Computed values

rhombohedral LiSbTe2 in #166, temperature: 600, carriers: holes, doping: 19; r²SCAN; computed band gap with spin-orbit coupling: 0.68 eV
hexagonal CuSr in #194; r2SCAN+rVV10; spin polarisation of the current, negative for the minority spin: 0.0 %; root-mean-square Fermi velocity: 6.03 10⁵ m/s; lowest plasma frequency of any direction: 3.83 eV; resistivity times mean free path: 20.5 10⁻¹⁶ Ω m²; resistivity times mean free path, along the best axis: 19.5 10⁻¹⁶ Ω m²; resistivity times mean free path, along the worst axis: 21.1 10⁻¹⁶ Ω m²
tetragonal TaTi2H2 in #139, element: Ta; PET-OMAD, harmonic (on a structure that the potential relaxed and DFT didn't); lowest optical phonon at Γ (negative if imaginary) by a learned potential: 128 cm⁻¹; highest phonon at Γ without the LO shift by a learned potential: 1328 cm⁻¹; lowest phonon among the waves that double the cell (negative if imaginary) by a learned potential: 54 cm⁻¹; most imaginary phonon (negative, or 0 if there is none) by a learned potential: 0 cm⁻¹; top of the phonon spectrum by a learned potential: 1328 cm⁻¹; mean phonon frequency by a learned potential: 600 cm⁻¹
rhombohedral Nb4ScHo3C8 in #166; r²SCAN; formation energy: -0.63 eV per atom
monoclinic NbO2Br in #11; HSE06+D3; computed least direct gap: 2.87 eV; density: 5.06 g/cm³; energy above competing phases: -17 meV/atom
tetragonal Bi3ScLa2Te2 in #139; r²SCAN; density: 7.83 g/cm³; energy above competing phases: 34 meV/atom; cohesive energy: 4.15 eV/atom; states at Fermi level: 0.22 per eV per atom
spinel Sc2MgS4; r²SCAN (remark: without LO-TO splitting); highest zone-center phonon frequency: 363 cm⁻¹
cubic RhSr2Li in #225, wavelength: 633, thickness: 10; GGA-PBEsol; mean ε2 of the transitions between bands from 800 to 2500 nm: 36.7
monoclinic HgTl3F3 in #8; optB86b-vdW; net magnetic moment: 0.00 μB per atom
CuPt-ordered GaInP2; r²SCAN; formation energy: -0.41 eV per atom
orthorhombic NOCl in #62; the Bethe-Salpeter equation (on r2SCAN's bands); binding energy of the lowest singlet exciton by the Bethe-Salpeter equation: 2.228 eV; height of the first bright exciton above the lowest singlet: 27 meV; total oscillator strength of the first bright exciton: 0.19 per nm³; best-polarised oscillator strength of the first bright exciton: 0.6 per nm³; splitting between the lowest singlet and triplet excitons: 480.9 meV
trigonal V3Nb2K3O14 in #157; r²SCAN; density: 3.67 g/cm³; cohesive energy: 5.70 eV/atom